formula, symmetry, theory, elastic tensor component C46 [GPa]
InSbTe4, "C2/m, No. 12", r²SCAN+rVV10, -8.6